CaMgSb in I4/mmm, -2% uniaxial strain along [001] by r2SCAN -> electronic density of states near the Fermi level (within about 0.2 eV) 0.209 states/eV per atom, total energy per atom referenced to zero strain 3.385 meV per atom, σ_uniaxial (tensile > 0) -2.023 GPa
GaZr3N in Cmcm, +2% uniaxial deformation along [001], cell otherwise fixed by r2SCAN -> electronic density of states near the Fermi level (within about 0.2 eV) 0.521 states/eV per atom, total energy per atom referenced to zero strain 5.759 meV per atom, σ_uniaxial (tensile > 0) 5.324 GPa
AlLu3O in Pm-3m by r2SCAN -> electronic density of states near the Fermi level (within about 0.2 eV) 0.627 states/eV per atom, Hill shear modulus 54.28 GPa, E_VRH 137.3 GPa, C11 173.0 GPa, C12 59.16 GPa, C44 52.60 GPa
Ir6CrTi in P-6m2 by OFR2 -> electronic density of states near the Fermi level (within about 0.2 eV) 0.526 states/eV per atom
CdCu2ZnO4 in Pmmm by LDA (VWN) -> electronic density of states near the Fermi level (within about 0.2 eV) 0.382 states/eV per atom
Bi2Pb7 in P-31m, under biaxial strain of -2.4% in the (0001) plane, other dimensions fixed by r2SCAN (remark: doubtful: the k-mesh, or the interpolation on it, may be too coarse) -> electronic density of states near the Fermi level (within about 0.2 eV) 0.599 states/eV per atom, total energy per atom referenced to zero strain 12.82 meV per atom, average in-plane stress (tensile positive) -2.737 GPa
VBiBa2N4 in P4mm, at 8 gigapascals by rSCAN -> electronic density of states near the Fermi level (within about 0.2 eV) 0.173 states/eV per atom
AlAg2 in C2/c by LDA -> electronic density of states near the Fermi level (within about 0.2 eV) 0.295 states/eV per atom
AgSb2Se4 in R-3m, in the unit cell of AgSb2Te4 by rev-vdW-DF2 -> electronic density of states near the Fermi level (within about 0.2 eV) 0.505 states/eV per atom
WCu5Si4 in P4/mmm by HSE12s (remark: doubtful) -> electronic density of states near the Fermi level (within about 0.2 eV) 0.319 states/eV per atom
RbVS2 in R-3m by WC -> electronic density of states near the Fermi level (within about 0.2 eV) 0.972 states/eV per atom, average Fermi velocity 0.950 10⁵ m/s, spin polarization near EF 99.96 %, maximum site-projected spin moment 1.796 μB
AgCoW2 in Pmm2, at 2 gigapascals by PBEsol -> electronic density of states near the Fermi level (within about 0.2 eV) 0.806 states/eV per atom, average Fermi velocity 3.261 10⁵ m/s
RhYP in I41md by r2SCAN -> electronic density of states near the Fermi level (within about 0.2 eV) 0.452 states/eV per atom
Pb3SnMn2 in Fmm2, (001)-plane biaxial strain: +1.2% by r2SCAN -> electronic density of states near the Fermi level (within about 0.2 eV) 0.676 states/eV per atom, spin polarization near EF -39.28 %, maximum site-projected spin moment 3.767 μB
LaAu in R-3m by AM05 -> electronic density of states near the Fermi level (within about 0.2 eV) 0.951 states/eV per atom, average Fermi velocity 4.485 10⁵ m/s
Co2MoTi3Si3 in Amm2, (001)-plane biaxial strain: +2% by mBEEF -> electronic density of states near the Fermi level (within about 0.2 eV) 0.580 states/eV per atom